Q: What does PW91 give for NbWAl6 (Cmmm, orthorhombic)?
A: The density of states within about 0.2 eV of the Fermi level is 0.377 states/eV per atom.

Q: What does optB88-vdW give for NaIn (Fd-3m)?
A: The density of states within about 0.2 eV of the Fermi level is 0.256 states/eV per atom and the mean Fermi velocity is 7.427 10⁵ m/s.

Q: What does PBEsol give for LaOs2Si2 (I4/mmm)?
A: The density of states within about 0.2 eV of the Fermi level is 0.509 states/eV per atom, the shear modulus (Hill average) is 83.73 GPa, the Young's modulus (Hill average) is 212.2 GPa, the elastic constant C11 is 266.8 GPa, the elastic constant C12 is 104.7 GPa and the elastic constant C13 is 106.3 GPa.

Q: What does AM05 give for Nb2AlC (P63/mmc) (on the lattice of Nb2SC)?
A: The density of states within about 0.2 eV of the Fermi level is 0.325 states/eV per atom.

Task: estimate the PBEsol result for TiP-type ZrAs (+2% biaxial strain in the (0001) plane).
Answer: density of states within about 0.2 eV of the Fermi level 0.331 states/eV per atom, energy relative to the unstrained cell 8.811 meV/atom and mean in-plane stress, positive in tension 3.461 GPa

Task: estimate the r²SCAN result for fcc Zr.
Answer: density of states within about 0.2 eV of the Fermi level 1.415 states/eV per atom, mean Fermi velocity 4.973 10⁵ m/s, Drude plasma energy (mean over directions) 6.532 eV and resistivity times mean free path, ρλ (mean over directions) 6.182 10⁻¹⁶ Ω m²

Q: What does PBE+SOC give for Ag2InGa (P4/mmm, tetragonal)?
A: The density of states within about 0.2 eV of the Fermi level is 0.336 states/eV per atom.

Q: What does PBEsol give for beta-Hf?
A: The density of states within about 0.2 eV of the Fermi level is 1.758 states/eV per atom, the mean Fermi velocity is 4.167 10⁵ m/s and the energy relative to the hcp structure is 170.6 meV/atom.